{"compound": "Co1 Mn1 Pd1 Pt1", "space_group": "Pmm2", "method": "MACE-MPA-0 (machine-learned potential)", "remark": "not the ground state; without LO-TO splitting", "ω_max(Γ) [1/cm]": 199}
{"compound": "Ga1 In1 N2", "space_group": "Pmc2₁", "system": "under uniaxial strain of +0.75% in the [010] direction", "method": "GGA-PBEsol", "remark": "without LO-TO splitting", "ω_max(Γ) [1/cm]": 645}